Simulation summary

transition-state theory with Eckart tunneling on PBE0-D3(BJ)//ωB97X-D3(BJ) run on protolytic elimination of HCl from VCl4 + CH3OH to form V(CH3O)Cl3 in the gas phase (remark: the same calculation in ωB97M-V missed its lab check on rates) finished: base-10 logarithm of the limiting high-pressure rate constant k_∞ in cm³ molecule⁻¹ s⁻¹ at 100 °C = -15.1, base-10 logarithm of the limiting high-pressure rate constant k_∞ in cm³ molecule⁻¹ s⁻¹ at 200 °C = -14.8, base-10 logarithm of the limiting high-pressure rate constant k_∞ in cm³ molecule⁻¹ s⁻¹ at 300 °C = -14.5, base-10 logarithm of the limiting high-pressure rate constant k_∞ in cm³ molecule⁻¹ s⁻¹ at 400 °C = -14.3